Calculated properties

At the DFT (PBEsol) level, orthorhombic Ru3Co2MnCa3P6 (F222) shows a volume of 15 Å³ per atom.
According to EAM (force field), tetragonal Pt8W (I4/mmm) has a bulk modulus of 247 GPa.
At the HSE12s level, the (11-20) surface plane of rhombohedral In4ZnP4S (R3m) (4.1 Å film) shows a calculated band gap of 2.4 eV.
According to r2SCAN meta-GGA, the (11-20) surface plane of trigonal HgNaCsF6 (P312) (11.8 Å film) (remark: doubtful: it includes the strain energy of another functional's geometry) has a surface energy of 0.3 J/m².
According to r2SCAN meta-GGA, the neutral In_Sb defect in monoclinic In2B2As3Sb (Cm) (48-atom cell) has a largest shift of a host atom of 0.394 Å.
At the WC level, ZrPtZn2 (F-43m) shows a density of states within about 0.2 eV of the Fermi level of 0.418 states/eV per atom and a mean Fermi velocity of 3.565 10⁵ m/s.
According to HSE06 hybrid DFT, orthorhombic Ga4In8Sb9P3 (Fmm2) (remark: doubtful: it includes the strain energy of another functional's geometry) has an energy of formation of -0.2 eV per atom.
At the DFT (PBEsol) level, triclinic Ge2Si13As (P1) (far pair) shows a calculated gap between filled and empty levels of 0.000 eV.
At the rev-vdW-DF2 level, monoclinic Bi2S2Te (Cm) shows a volume of 29 Å³ per atom.
At the DFT-LDA level, the (100) surface plane of tetragonal Ir2TiCaGe (I-4m2) (4.0 Å film) shows a work function of 3.7 eV.
According to HSE06 hybrid DFT, a (010) film of Rh3Mn2Ge (about 13 Å thick (on the ordered crystal's own axes), with Fe for the outermost Mn) has a net moment of 1.6 μB per atom.
At the HSE12s level, the (100) surface plane of orthorhombic Zn2Cd3S5 (Imm2) (5.9 Å film) shows a calculated smallest direct gap of 3.018 eV.
According to EV93, the (100) surface plane of orthorhombic Zn4YCa (Immm) (6.6 Å film) has a calculated band gap of 0.0 eV.
At the DFT (PBEsol) level, Cl substituting for Te in Y2TeSe (P4mm) (1 in 8) shows a substitution energy of -0.1 eV.
At the vdW-DF2 level, the (10-10) surface plane of hexagonal RhIrTa (P63/mmc) (7.6 Å film) (remark: doubtful: it includes the strain energy of another functional's geometry) shows a surface energy of 1.8 J/m².
At the TASK level, the (10-10) surface of LiSnS2 (R-3m) (6.5 Å film) shows a work function of 4.4 eV.